DFT results

r²SCAN predicts that rhombohedral Al$_{2}$Ni$_{3}$Si$_{3}$ (space group R$\bar{3}$m) has a formation enthalpy of -0.5 eV atom⁻¹.
PBEsol gives orthorhombic Al$_{4}$RhRa (space group Pmma) a formation enthalpy of -0.5 eV atom⁻¹.
r²SCAN predicts that monoclinic Sn$_{3}$ZrO$_{8}$ (space group P2/m) has a formation enthalpy of -2.3 eV atom⁻¹.
r2SCAN+rVV10 predicts that orthorhombic Cu$_{2}$SiSe$_{3}$ (space group Imm2) has a formation enthalpy of -0.3 eV atom⁻¹.